Crystal, Space group, Case, Functional, Remark, Electron effective mass m* [m0]
Sr2InVO6, Fm-3m, +2.25% shear strain between [110] and [001], r2SCAN, doubtful, 2.30
Ga2AlAs2P, I-4m2, -, PBE+D3, -, 0.07